RPBE//rev-vdW-DF2 predicts that the surface reaction between RhCl(PF3)2* and Al(CH3)2* giving Al(CH3)2Cl* and Rh(PF3)2* on rhodium (111) (remark: this method puts whole depositions too far uphill) has a reaction energy for separately adsorbed reactants and products of -0.05 eV.

optB88-vdW//r2SCAN+rVV10 predicts that the reaction N-H* + PCl3 → N-PCl2* + HCl on a-Si3N4 surface bearing 4.3 NH2 groups and 4.3 NH groups per nm² (supercell area of 1.16 nm²) (remark: not checked against measurements; its edge-sharing tetrahedra may be unusually reactive; one patch of a glass that a learned potential made; the adsorbed by-product has given its proton to another atom; the slab has a lower form) has a ΔE_r for forming the adsorbed products from the non-interacting reactants of -2.06 eV and an energy of desorption of the volatile product of 1.30 eV.

rev-vdW-DF2 predicts that SiFI2* → SiI2* + F* on C49 TiSi2(021) (Si-terminated, a < c < b setting) (remark: not checked against measurements; an adsorbate has partly split) has a reaction energy for separately adsorbed reactants and products of -0.28 eV.

r2SCAN+rVV10//rev-vdW-DF2 predicts that the reaction NH3* + O* → NH2* + OH* on the W(110) surface (remark: not checked against measurements) has a reaction energy for separately adsorbed reactants and products of 0.40 eV.